DFT results

Task: estimate the DD-RSH-CAM result for pyrochlore O<sub>7</sub>Sc<sub>2</sub>Si<sub>2</sub> [Fd-3m] (-3% biaxial strain in the (111) plane).
Answer: calculated minimum vertical band gap 7.696 eV

Task: estimate the N12-SX result for Cl<sub>5</sub>K<sub>2</sub>Sc [P4/mmm].
Answer: calculated minimum vertical band gap 4.865 eV

Q: What does rVV10 give for ordered Hf<sub>0.5</sub>Zr<sub>0.5</sub>S<sub>1.5</sub>Te<sub>0.5</sub> [Cm] (+1.5% biaxial strain in the (100) plane) (remark: doubtful: the gap is so narrow that the bands may be crossed or inverted)?
A: The calculated minimum vertical band gap is 0.251 eV.

Q: What does B1WC give for GaCl [Cmcm] (-0.8% uniaxial strain along [001])?
A: The calculated minimum vertical band gap is 1.371 eV.

Q: What does r2SCAN give for GaN<sub>6</sub>Sc<sub>5</sub> [Pmmm]?
A: The calculated minimum vertical band gap is 0.700 eV.

Task: estimate the mTASK result for AgCl<sub>4</sub>H<sub>2</sub>Rb [I222].
Answer: calculated minimum vertical band gap 5.782 eV

Q: What does MS2 give for O<sub>4</sub>SiTi [I-4m2]?
A: The calculated minimum vertical band gap is 2.907 eV.

Task: estimate the HSEsol result for ordered Zn<sub>2</sub>Se<sub>0.5</sub>S<sub>0.5</sub>Po [I-4] (+3% uniaxial strain along [110]).
Answer: calculated minimum vertical band gap 1.198 eV, E(ε) − E(0) 4.571 meV per atom and uniaxial stress (+ tensile, − compressive) 1.909 GPa